DFT results

orthorhombic HfSi2O6 (space group C222) by DFT (PBE) (remark: doubtful) => hole eff. mass (directional harmonic avg.) 2.050 m₀
tetragonal ordered AlAs0.4Sb0.6 (space group I-4m2), +0.5% biaxial strain in the (001) plane by SevenNet-l3i5 (machine-learned potential) => lowest ω_opt(Γ) (< 0 if imaginary) 48.67 cm-1
HfSi3C4 (space group P3m1) by revPBE (remark: doubtful: it includes the strain energy of another functional's geometry) => formation energy -0.16 eV per atom
hexagonal BaLi2 (space group P6/mmm) by PBE+D3 => bulk modulus B 10 GPa
Mg4PbSi (space group R3m), on the lattice of In4PbSi by r2SCAN+rVV10 => density of states N(E) averaged over approximately EF ± 0.2 eV 0.440 states/eV per atom
monoclinic TaW5Mo2 (space group Pm), -1% biaxial strain in the (010) plane by DFT (PBEsol) => length of lattice vector a 2.715 angstrom, length of lattice vector b 4.506 angstrom, unit-cell parameter c 10.26 angstrom, density 17.16 g/cm3, average nearest-neighbor distance 2.689 angstrom, shortest W–neighbor distance in the first coordination shell 2.679 angstrom
monoclinic Ag5Cr2Ni5O12 (space group C2) by PBE+U => formation energy -1.01 eV per atom
Pt5SnSi (space group P4/mmm) by DFT-LDA => formation energy -0.56 eV per atom
monoclinic Ru2SnSeS2 (space group Pc), +3% uniaxial strain along [010] by PET-MAD-S 1.6 (machine-learned potential) => elastic strain energy 11.23 meV/atom, longitudinal stress in uniaxial tension (+) or compression (−) 6.636 GPa
Ti4InAlN2 (space group P-6m2), -1.2% biaxial strain in the (11-20) plane by DFT (PBEsol) => calculated electronic band gap 0.00 eV
orthorhombic ordered Ta0.5Nb0.5Al3 (space group Cmmm), -1.5% biaxial strain in the (010) plane by MACE-MPA-0 (machine-learned potential) => elastic strain energy 8.857 meV/atom, avg. in-plane stress (+ = tension) -6.393 GPa
Ca2MgPbGe2 (space group P-4m2), +2.4% biaxial strain in the (110) plane by DFT (PBE) => cell volume per atom 30.0 Å^3/atom
HfZrGe2S8 (space group P2) by DFT (PBE) => density 3.545 g/cm3, average nearest-neighbor distance 2.334 angstrom, length of lattice vector a 6.333 angstrom, length of lattice vector b 7.864 angstrom, unit-cell parameter c 6.546 angstrom, cell angle beta (conventional cell) 105.3 °
monoclinic CoNiO2 (space group P2/m), -2.4% biaxial strain in the (001) plane by rigid-ion Morse (force field) (remark: doubtful: it relaxed to a cell whose proportions differ from the given one's by over 8%) => elastic strain energy 12.46 meV/atom, avg. in-plane stress (+ = tension) -9.463 GPa
cubic SrF2 (space group Fm-3m), -2.25% biaxial strain in the (001) plane, other dimensions held by DFT-LDA => calculated minimum direct band gap 7.292 eV
HfZr5Au2Ag (space group Fmm2), +3% biaxial strain in the (001) plane by r2SCAN meta-GGA => longest Ag–neighbour distance in the first coordination sphere 3.304 angstrom, ε⊥ (normal to the (001) plane) -4.076 %